Computed values

DFT (PBEsol) run on W3TeSe5, sheet (remark: doubtful: the cell and its end members may not have kept one structure) finished: E_mix (reference: WTe2 and WSe2 sheets of the same type) = 7.313 meV per atom